Simulation summary

compound, symmetry, system, theory, remark, result
bismuth tellurium chloride, P6₃mc, "atomically thin sheet, N = 2 layers", DFT-LDA, -, directionally averaged hole effective mass (harmonic mean) 1.745 m0
Cd1 Zn5, P6̄m2, "V(Cd)×, 24-atom supercell", revPBE+D3(BJ), -, mean density of states in a window of roughly ±0.4 eV centred on E_F 0.275 states/eV per atom
lanthanum copper oxysulfide, P4/nmm, "(100) surface plane, film thickness 5.9 Å", r2SCAN meta-GGA, -, ionisation energy 3.6 eV
ordered Hf₀.₂₅Zr₀.₇₅S₀.₅Se₁.₅, Pm, "V(Se)× (site 1 of 6), 24-atom supercell", PBE+D3(BJ), "doubtful: the moment doesn't fit the electron count, so bands are partly filled on this k-mesh", net spin magnetization integrated over the cell 1.621 μ_B; largest local spin magnetic moment μ_spin 0.265 μ_B